Calculated properties

HSE06 hybrid DFT predicts that NbVBr6 (I4/mmm, no. 139) has a highest Gamma-point phonon wavenumber of the calculated cell of 241.0 cm-1 and a largest single-site spin moment (m_max) of 2.685 μ_B.
HSE06 hybrid DFT gives Sr4Bi2O (I4/mmm, no. 139) a highest Gamma-point phonon wavenumber of the calculated cell of 271.4 cm-1.
HSE06 hybrid DFT gives YIn2AlN4 (Pmm2, no. 25) a highest Gamma-point phonon wavenumber of the calculated cell of 696.8 cm-1.
MACE-MPA-0+D3(BJ) (machine-learned potential) gives ScSb3Ga4O12 (P2, no. 3) a highest Gamma-point phonon wavenumber of the calculated cell of 699.5 cm-1.
PET-OMat-S (machine-learned potential) gives MnFeAl (Fmm2, no. 42) a highest Gamma-point phonon wavenumber of the calculated cell of 363.1 cm-1.
r2SCAN meta-GGA gives LiAlSn2O6 (R3, no. 146) a highest Gamma-point phonon wavenumber of the calculated cell of 723.0 cm-1.
HSE06 hybrid DFT gives CoSbTe (P213, no. 198) a highest Gamma-point phonon wavenumber of the calculated cell of 265.9 cm-1.
r2SCAN meta-GGA gives Sr2Ag6Al3Ga (P-6m2, no. 187) a highest Gamma-point phonon wavenumber of the calculated cell of 280.0 cm-1 and a mixing energy relative to SrAg3Ga2 and SrAg3Al2 in the P6/mmm structure of 1.398 meV per atom.
SevenNet-l3i5 (machine-learned potential) gives Rb2PdCuCl6 (Fm-3m, no. 225) a highest Gamma-point phonon wavenumber of the calculated cell of 240.1 cm-1.
r2SCAN meta-GGA gives AgBiO3 (C2/m, no. 12) a highest Gamma-point phonon wavenumber of the calculated cell of 535.3 cm-1.
r2SCAN meta-GGA predicts that Bi2Rh (C2/m, no. 12) has a highest Gamma-point phonon wavenumber of the calculated cell of 130.3 cm-1.
r2SCAN meta-GGA predicts that Mg3Zn3S2Te2Se2 (Cm, no. 8) has a highest Gamma-point phonon wavenumber of the calculated cell of 364.4 cm-1 and a mixing energy relative to Mg3Zn3S2Te4 and Mg3Zn3S2Se4 in the Cm structure of 27.63 meV per atom.
BEEF-vdW gives SnGeO2 (Pc, no. 7) a highest Gamma-point phonon wavenumber of the calculated cell of 519.0 cm-1 and a mixing energy relative to GeO and SnO in the Pca21 structure of -7.562 meV per atom.
r2SCAN meta-GGA gives K4H3Br (Pmmm, no. 47) a highest Gamma-point phonon wavenumber of the calculated cell of 665.9 cm-1.
r2SCAN meta-GGA predicts that CuHg2AlSeS3 (Cm, no. 8) has a highest Gamma-point phonon wavenumber of the calculated cell of 408.1 cm-1 and a mixing energy relative to CuHg2AlS4 and CuHg2AlSe4 in the I-42m structure of 2.899 meV per atom.
r2SCAN meta-GGA predicts that BeCdSn2Sb4 (I-42m, no. 121) has a highest Gamma-point phonon wavenumber of the calculated cell of 451.5 cm-1.
MACE-MPA-0 (machine-learned potential) predicts that Y2SbSe (C2/m, no. 12) has a highest Gamma-point phonon wavenumber of the calculated cell of 184.0 cm-1.
r2SCAN meta-GGA predicts that Ca4AlGa3O10 (Fmm2) has a highest Gamma-point phonon wavenumber of the calculated cell of 795.4 cm-1 and a mixing energy relative to Ca2Al2O5 and Ca2Ga2O5 in the Fmmm structure of 6.166 meV per atom.
r2SCAN+D3(BJ)-ATM predicts that NaHClF (Pmn21) has a highest Gamma-point phonon wavenumber of the calculated cell of 2474 cm-1 and a mixing energy relative to NaHF2 and NaHCl2 in the Pnnm structure of 7.960 meV per atom.
r2SCAN meta-GGA predicts that KAgB2O4 (Cm) has a highest Gamma-point phonon wavenumber of the calculated cell of 1276 cm-1.
DFT (PBEsol) gives Na3H2F (P-3m1, no. 164) a highest Gamma-point phonon wavenumber of the calculated cell of 908.2 cm-1.
r2SCAN meta-GGA gives Ca4AsSeSCl (I-4m2) a highest Gamma-point phonon wavenumber of the calculated cell of 229.1 cm-1 and a mixing energy relative to Ca4AsS2Cl and Ca4AsSe2Cl in the I4/mmm structure of 1.486 meV per atom.
HSE06 hybrid DFT gives Ba2BO3Cl (P-3m1, no. 164) a highest Gamma-point phonon wavenumber of the calculated cell of 1239 cm-1.
PET-OMat-S (machine-learned potential) predicts that CuAu2SbSe4 (I-4, no. 82) has a highest Gamma-point phonon wavenumber of the calculated cell of 180.7 cm-1.
HSE06 hybrid DFT gives Mg2Zn2Se3Te (Cm, no. 8) a highest Gamma-point phonon wavenumber of the calculated cell of 306.2 cm-1 and a mixing energy relative to Zn4Se3Te and Mg4Se3Te in the Cm structure of 32.57 meV per atom.
r2SCAN meta-GGA gives SrIn2O4 (Cmcm) a highest Gamma-point phonon wavenumber of the calculated cell of 626.2 cm-1.
HSE06 hybrid DFT gives Li2CdSnTeSe3 (Cm, no. 8) a highest Gamma-point phonon wavenumber of the calculated cell of 336.7 cm-1 and a mixing energy relative to Li2CdSnTe4 and Li2CdSnSe4 in the I-42m structure of 6.267 meV per atom.
DFT (PBEsol) predicts that Ra2AsPH2 (Pm, no. 6) (remark: doubtful: two programs disagree under PBEsol) has a highest Gamma-point phonon wavenumber of the calculated cell of 2108 cm-1.
HSE06 hybrid DFT gives Cu2InBTe3Se (P1, no. 1) a highest Gamma-point phonon wavenumber of the calculated cell of 529.0 cm-1 and a mixing energy relative to Cu2InBSe4 and Cu2InBTe4 in the I-4 structure of 11.69 meV per atom.
r2SCAN+D3(BJ) predicts that Al2Te2BrI (P1, no. 1) has a highest Gamma-point phonon wavenumber of the calculated cell of 440.3 cm-1.
r2SCAN meta-GGA predicts that Hg3ZnSeTe3 (Cm, no. 8) has a highest Gamma-point phonon wavenumber of the calculated cell of 184.6 cm-1.
r2SCAN meta-GGA predicts that Al8C2S7O (Cm, no. 8) has a highest Gamma-point phonon wavenumber of the calculated cell of 755.5 cm-1.